Simulation summary

Sr2LaRuO6 [R-3], ε_biax = +3% in the (11-20) plane, all other strains zero by PBE → largest on-site spin moment 1.587 μ_B, strain energy 19.83 meV per atom, average in-plane stress (σxx + σyy)/2 (tensile > 0) 6.682 GPa
Gd2Cd3Bi4 [Cmce] by PBE+U → largest on-site spin moment 7.000 μ_B
Ru3CoSi6 [P-4c2] by PBE → largest on-site spin moment 0.000 μ_B
InCoVF6 [P42nm] by r2SCAN → largest on-site spin moment 2.720 μ_B
NaKNiF4 [I4mm], +2.4% (001) biaxial strain by PBEsol → largest on-site spin moment 1.694 μ_B, strain energy 4.781 meV per atom, average in-plane stress (σxx + σyy)/2 (tensile > 0) 2.588 GPa
γ-NaFeO2 by LDA → largest on-site spin moment 3.323 μ_B; vs lab value: NaFeO2 (β, Pna21): ordered moment 4.2 μB (for Fe, 290 K)
Co2TcO4 [Imma] by r2SCAN → largest on-site spin moment 2.680 μ_B
LaCeBr6 [P-6], -1.5% uniaxial strain along [0001] by PBE+D3 → largest on-site spin moment 0.956 μ_B
KCu3MnS4 [P-43m] by HSEsol → largest on-site spin moment 3.346 μ_B
hexagonal Gd2O3 [P-3m1], -3% axial strain in the [1-100] direction by HSE06+D3(BJ) → largest on-site spin moment 6.839 μ_B
Cs2Rb6VO6 [P63cm] by r2SCAN → largest on-site spin moment 0.010 μ_B
EuGa4 [I4/mmm], ε_biax = +4.5% in the (001) plane, all other strains zero by LDA (VWN) → largest on-site spin moment 6.764 μ_B
V2CrO3F6 [Cc] by PBE+U → largest on-site spin moment 2.860 μ_B
NaMn2TlF7 [Imm2] by r2SCAN → largest on-site spin moment 4.490 μ_B
Cr3Ag4CdO8 [R-3m] by r2SCAN → largest on-site spin moment 2.880 μ_B
BaEuCuSi3 [Fddd] by PBE+U → largest on-site spin moment 6.730 μ_B